Formula; Case; Functional; Remark; Result
clean α-Al2O3(1-102) surface; "surface Al atom (bonded to 5 O, and to O of the adsorbate; 0.2 Å below the adsorbate-free surface's top heavy atom; one of 2 alike) beside reacted acetic acid (split into C2H3O2 (on Al) and H (on O)), coverage 0.82 per nm²"; r2SCAN ΔSCF on r2SCAN+rVV10 geometries; "its calibration, in a metal, may not carry over; other products may be lower"; core-level Al 2p3/2 binding energy (from the vacuum level of the adsorbate-free surface, calibrated to one measured line) 79.32 eV
clean Al(111) surface; "surface Al atom (bonded to H and 9 Al; level with the adsorbate-free surface's top heavy atom; one of 2 alike) beside the adsorbed product of the step H2 → H* + H* (H2 dissociates at a bond to H), coverage 0.91 per nm²"; PBEsol ΔSCF on r2SCAN+rVV10 geometries; "its lab check passed, but had no case like this; the product may have lower forms"; "core-level Al 2p3/2 binding energy (from the Fermi level, calibrated to one measured line) 72.79 eV; core-level Al 2p3/2 binding-energy shift (relative to the substrate's own line) 0.15 eV"
bare AlN(10-10) surface; "surface Al atom (bonded to 3 N, and to N of the adsorbate; 0.1 Å above the adsorbate-free surface's top heavy atom; one of 3 alike) beside reacted W(NtBu)2(NMe2)2 (split into C10H24N3W (on Al and N) and C2H6N (on Al)), coverage 0.59 per nm²"; HSE06 ΔSCF on r2SCAN+rVV10 geometries; "its lab check passed, but had no case like this; its calibration, in a metal, may not carry over; other products may be lower"; core-level Al 2p3/2 binding energy (from the vacuum level of the adsorbate-free surface, calibrated to one measured line) 77.53 eV
Ge(100)-2×1 surface saturated with H–Ge–Ge–OH dimers, all oriented the same way within a row; "Al atom (in C4H10AlO; bonded to O and C, and to 2 O of the surface) of the adsorbed product of the step O-H* + AlMe2(OiPr) → O-AlMe(OiPr)* + CH4, coverage 0.78 per nm²"; r2SCAN ΔSCF on r2SCAN+rVV10 geometries; "its lab check passed, but had no case like this; its calibration, in a metal, may not carry over; the product may have lower forms"; core-level Al 2p3/2 binding energy (from the vacuum level of the adsorbate-free surface, calibrated to one measured line) 77.83 eV